LDA gives NbTa$_{5}$C$_{6}$ [Pmmm] a calculated bandgap of 0.00 eV.